{"formula": "PdCuZn", "sg": "I4mm", "xc": "r²SCAN", "electrons per atom (filled shells, Pd 4d)": 9.5, "band centre from the Fermi level (filled shells, Pd 4d) [eV]": -3.17, "electrons per atom (filled shells, Cu 3d)": 9.8, "band centre from the Fermi level (filled shells, Cu 3d) [eV]": -2.95, "electrons per atom (filled shells, Zn 3d)": 10, "band centre from the Fermi level (filled shells, Zn 3d) [eV]": -7.57}
{"formula": "SrAs2", "sg": "Pnma", "xc": "r²SCAN+rVV10", "colour CIELAB (L*)": 66, "colour CIELAB (a*)": -2, "colour CIELAB (b*)": -2, "colour CIELAB (C*)": 3}
{"formula": "6R-lead(II) iodide", "sg": "R-3m", "xc": "r²SCAN+rVV10", "hole mass (in the ab plane) [m_e]": 1.3, "hole mass (along c) [m_e]": 0.75}
{"formula": "Zr6SnSb2", "sg": "P-62m", "xc": "r²SCAN", "shear modulus [GPa]": 51.9, "Young's modulus [GPa]": 135, "Poisson ratio": 0.31, "density [g/cm³]": 7.32, "hydrostatic bulk modulus [GPa]": 115, "universal anisotropy index": 0.06}
{"formula": "tellurium disulfide", "sg": "Pbcn", "xc": "HSE06", "computed least direct gap [eV]": 1.98, "computed band gap with spin-orbit coupling [eV]": 1.93, "computed least direct gap with spin-orbit coupling [eV]": 1.93}
{"formula": "Ni3RhTe8", "sg": "C2/m", "xc": "r²SCAN+rVV10", "states at the Fermi level per eV per atom of its element (Ni 3d)": 0.45, "states at the Fermi level per eV per atom of its element (Rh 4d)": 0.24, "states at the Fermi level per eV per atom of its element (Te 5s)": 0.023, "states at the Fermi level per eV per atom of its element (Te 5p)": 0.39}
{"formula": "brushite CaHPO4·2H2O", "xc": "r²SCAN + spin-orbit coupling", "valence spin splitting [meV]": 2, "conduction spin splitting [meV]": 0.00}
{"formula": "SrZn6Al4", "sg": "P-6m2", "xc": "r²SCAN", "unscreened plasma energy of free electrons [eV]": 5.10, "least unscreened plasma energy over polarisations [eV]": 4.68, "lowest plasmon [eV]": 12.72, "plasmonic quality −ε1/ε2 at 633 nm": 0.82, "sunlight absorbed by an opaque piece [%]": 22, "daylight through a 10 nm film [%]": 12}
{"formula": "C2H5Cl5GaP5", "sg": "P2_1/c", "xc": "r²SCAN+rVV10", "band centre from the valence band top (filled shells, H 1s) [eV]": -4.76, "electrons per atom (filled shells, Cl 3p)": 5.4, "band centre from the valence band top (filled shells, Cl 3p) [eV]": -1.98}
{"formula": "La8InBi5", "sg": "I-4", "xc": "r²SCAN+rVV10", "nearest neighbours (La–In) [Å]": 3.23, "nearest neighbours (La–Bi) [Å]": 3.27}
{"formula": "C2H12Br4HgN6", "sg": "C2/c", "xc": "r²SCAN+rVV10", "energy above hull [meV/atom]": 37, "cohesive energy [eV/atom]": 3.60, "density [g/cm³]": 3.20, "formation energy with spin-orbit coupling [eV/atom]": -0.439}
{"formula": "TlZnCrF6", "sg": "P312", "xc": "r²SCAN+U shifted to the HSE06 gap", "refractive index at 589 nm (across c)": 1.59, "refractive index at 589 nm (along c)": 1.58}